With HSE, we obtain for the (11-20) surface of CsAcS2 in R-3m (8.9 Å film) an ionization potential of 4.65 eV. Calculations on the (10-10) facet of Rb2AuCl in R-3m, rhombohedral (thickness t = 8.1 Å) with r²SCAN yield an ionization potential of 3.15 eV. With N12, we obtain for the (1 0 0) facet of In2GaAlTe4 in I-42m, tetragonal (thickness t = 12.4 Å) an ionization potential of 4.80 eV. Calculations on the (1 0 1) facet of AuGaSe2 in P4_2/m, tetragonal (thickness t = 4.4 Å) with HSE yield an ionization potential of 6.14 eV. With HSE, we obtain for the (1 0 0) facet of CdSn4Te5 in I4/mmm, tetragonal (thickness t = 8.8 Å) an ionization potential of 4.77 eV. With r²SCAN, we obtain for the (11-20) facet of MgHgZn2S4 in R3m, rhombohedral (thickness t = 7.8 Å) an ionization potential of 6.07 eV. Calculations on the (1 0 0) facet of ordered Ga0.6Al0.4P in C2, monoclinic (thickness t = 12.9 Å) with r2SCAN+D3(BJ) yield an ionization potential of 5.05 eV. With HSE, we obtain for the (11-20) facet of Ga4NP2Sb in P3m1, trigonal (thickness t = 7.6 Å) an ionization potential of 5.26 eV. With HSE06+D3(BJ), we obtain for a sheet of AsSeCl in P3m1 (2 layers) (remark: doubtful) an ionization potential of 4.84 eV. With optB88-vdW, we obtain for the (11-20) facet of InAl3As2Sb2 in P3m1, trigonal (thickness t = 6.4 Å) an ionization potential of 5.26 eV. Calculations on the (1 1 1) facet of Sr2RuH6 in Fm-3m, cubic (thickness t = 13.0 Å) with HSE yield an ionization potential of 4.12 eV. With GGA-PBEsol, we obtain for the (11-20) facet of InAl2NAs2 in P3m1, trigonal (thickness t = 5.8 Å) an ionization potential of 5.16 eV. Calculations on the (0 0 1) facet of Nb2O2F3 in C2/c, monoclinic (thickness t = 10.7 Å) with HSE yield an ionization potential of 4.40 eV. With EV93, we obtain for the (101) surface of BaZnSe2 in P42/m (4.3 Å film) an ionization potential of 4.77 eV. Calculations on phosphorus-site arsenic in a sheet of NaAlP2Se6 (with 7.14% arsenic) with HISS (remark: doubtful: the step to a band edge, which was taken from another method's bands, may not hold here) yield an ionization potential of 7.13 eV. With LDA, we obtain for a freestanding sheet of USb2O6 in C2/m, monoclinic (1 layer thick) an ionization potential of 6.62 eV.